Simulation summary

[r2SCAN+rVV10] Bi2MgTiO6 [R3], (02-21) surface (remark: perhaps lowered by a distortion): surface energy σ = 1.14 J m-2
[DFT (r2SCAN)] HfZrP [Pnnm]: crystal density = 8.85 g/cm^3, energy above the lowest-energy combination of other phases = -13 meV atom⁻¹, cohesive energy per atom = 6.31 eV atom⁻¹, DOS at the Fermi level = 0.52 per eV per atom
[a hydrogen-like model (on r2SCAN+rVV10's band mass)] BiIn3S4 [Cc], interstitial Ag (remark: a hydrogen-like estimate): donor CTL below the CB minimum = 0.01 eV
[DFT (r2SCAN)] Zn3BeSe4 [I-42m]: E_form = -0.86 eV atom⁻¹
[HSE06+D3] CSe15O32 [Cm]: computed energy gap = 4.62 eV
[DFT (r2SCAN)] V2Ru [I4/mmm], (116) surface: work function Φ = 4.07 eV
[DFT (r2SCAN)] Ga2Ti7O6 [C2/m], (111) surface plane: surface energy σ = 1.44 J m-2
[hybrid DFT (HSE06)] Ca3MgO4 [Cmmm]: computed minimum direct band gap = 5.67 eV